Computed values

When GdVB₄ (#55) is calculated with r2SCAN, the stiffness matrix element C44 is 220 GPa, the stiffness matrix element C55 is 217 GPa and the stiffness matrix element C66 is 217 GPa.

We ran r2SCAN on Ba₂La₂Ge₄O₁₃ (#15) and found that its stiffness matrix element C11 is 135 GPa, its stiffness matrix element C12 is 47.0 GPa, its stiffness matrix element C13 is 49.3 GPa, its stiffness matrix element C22 is 107 GPa, its stiffness matrix element C23 is 55.8 GPa and its stiffness matrix element C33 is 106 GPa.

When InAlAs2 (R3m) is calculated with r²SCAN+rVV10, the stiffness matrix element C11 is 121 GPa, the stiffness matrix element C12 is 43.9 GPa, the stiffness matrix element C13 is 36.9 GPa, the stiffness matrix element C33 is 133 GPa, the stiffness matrix element C44 is 30.9 GPa and the stiffness matrix element C14 is -10.7 GPa.

When Ge₂SiAs₃ (#12) is calculated with r²SCAN+rVV10, the stiffness matrix element C44 is 25.4 GPa, the stiffness matrix element C55 is 20.2 GPa, the stiffness matrix element C66 is 32.4 GPa, the stiffness matrix element C15 is 15.0 GPa, the stiffness matrix element C25 is 8.4 GPa and the stiffness matrix element C35 is 20.1 GPa.